Computed values

amorphous oxide with a metal composition of In:Ga:Zn = 1:3:6, Zn atom (with a share of the trapped electrons; neighbours O at 1.92, 2.17 and 2.19 Å; nearest metal Ga at 2.45 Å; 1.56 Å from the defect) at an O vacancy (charge 0; the missing O was bonded to 1 Ga and 2 Zn; nearest metals Zn at 1.6 Å, Ga at 1.6 Å, Zn at 2.2 Å, Zn at 2.6 Å and Ga at 3.3 Å) by r2SCAN meta-GGA (remark: a learned potential made the glass) => defect-induced increase in the s-electron population of the atom's sphere 0.06
amorphous Ga-Zn mixed oxide with a molar Ga-to-Zn ratio of 2:1, Ga atom (with a share of the trapped electrons; neighbours O at 1.81, 1.93 and 1.99 Å; nearest metal Ga at 2.59 Å; 1.4 Å from the defect) at an O vacancy (charge 0; the missing O was bonded to 2 Ga and 2 Zn; nearest metals Ga at 1.4 Å, Ga at 1.6 Å, Zn at 2.1 Å, Zn at 2.6 Å and Ga at 3.4 Å) by r2SCAN meta-GGA (remark: a learned potential made the glass) => defect-induced increase in the s-electron population of the atom's sphere 0.09